{"formula": "isolated H⁰–He⁰ atom pair", "case": "lowest electronic state found, head-on collision, by centre-of-mass energy", "xc": "scalar-relativistic ωB97M-V", "remark": "not checked against measurements", "distance of closest approach (at 1 eV) [Å]": 1.253, "distance of closest approach (at 3 eV) [Å]": 0.845, "distance of closest approach (at 10 eV) [Å]": 0.476, "distance of closest approach (at 100 eV) [Å]": 0.1501, "distance of closest approach (at 300 eV) [Å]": 0.0715}
{"formula": "an isolated pair of neutral B and Tl atoms", "case": "lowest electronic state found, head-on collision, by centre-of-mass energy", "xc": "scalar-relativistic CCSD(T)", "remark": "not checked against measurements", "distance of closest approach (at 300 eV) [Å]": 0.650, "distance of closest approach (at 1000 eV) [Å]": 0.4349, "distance of closest approach (at 3000 eV) [Å]": 0.2838}
{"formula": "isolated Be⁰–Cd⁰ atom pair", "case": "lowest electronic state found, head-on collision, by centre-of-mass energy", "xc": "scalar-relativistic MP2", "remark": "not checked against measurements; less sure, as one determinant describes the pair poorly", "distance of closest approach (at 1 eV) [Å]": 2.186, "distance of closest approach (at 100 eV) [Å]": 0.792}
{"formula": "isolated Mg⁰–Ru⁰ atom pair", "case": "lowest electronic state found, head-on collision, by centre-of-mass energy", "xc": "scalar-relativistic MP2", "remark": "not checked against measurements; less sure, as one determinant describes the pair poorly", "distance of closest approach (at 1 eV) [Å]": 1.882, "distance of closest approach (at 1000 eV) [Å]": 0.504}
{"formula": "an isolated pair of neutral Y and Ru atoms", "case": "lowest electronic state found, head-on collision, by centre-of-mass energy", "xc": "scalar-relativistic PBE0", "remark": "not checked against measurements", "distance of closest approach (at 1000 eV) [Å]": 0.665, "distance of closest approach (at 3000 eV) [Å]": 0.4724}
{"formula": "isolated Co⁰–Lu⁰ atom pair", "case": "lowest electronic state found, head-on collision, by centre-of-mass energy", "xc": "scalar-relativistic ωB97M-V", "remark": "not checked against measurements", "distance of closest approach (at 1 eV) [Å]": 1.745, "distance of closest approach (at 3 eV) [Å]": 1.617, "distance of closest approach (at 10 eV) [Å]": 1.445, "distance of closest approach (at 30 eV) [Å]": 1.260, "distance of closest approach (at 100 eV) [Å]": 1.037, "distance of closest approach (at 300 eV) [Å]": 0.835}
{"formula": "isolated C⁰–Ga⁰ atom pair", "case": "lowest electronic state found, head-on collision, by centre-of-mass energy", "xc": "scalar-relativistic Hartree-Fock", "remark": "not checked against measurements", "distance of closest approach (at 1000 eV) [Å]": 0.3601, "distance of closest approach (at 3000 eV) [Å]": 0.2198}
{"formula": "isolated Na⁰–Mo⁰ atom pair", "case": "lowest electronic state found, head-on collision, by centre-of-mass energy", "xc": "scalar-relativistic ωB97M-V", "remark": "not checked against measurements", "distance of closest approach (at 1 eV) [Å]": 2.091, "distance of closest approach (at 3 eV) [Å]": 1.870, "distance of closest approach (at 10 eV) [Å]": 1.555, "distance of closest approach (at 30 eV) [Å]": 1.264, "distance of closest approach (at 100 eV) [Å]": 0.955, "distance of closest approach (at 300 eV) [Å]": 0.700}